Relaxed structures from a DFT study of the gas-phase protolysis SiBr4 + CH3C(O)OH → SiBr3OC(CH3)(O) + HBr

They can include metastable forms and fragments. Learned potentials proposed many of the starting structures.

A free molecule (3 Br, 2 C, 3 H, 2 O and 1 Si atoms, singlet), relaxed in ωB97X-D3(BJ):
11
pbc="F F F"
C 1.342 0.736 -1.345
H 2.149 1.46 -1.184
H 0.639 1.11 -2.105
H 1.75 -0.217 -1.713
C 0.605 0.499 -0.058
O 0.835 1.009 1.005
O -0.413 -0.404 -0.216
Si -1.388 -0.867 1.037
Br -0.242 -1.851 2.605
Br -2.77 -2.296 0.141
Br -2.507 0.821 1.834
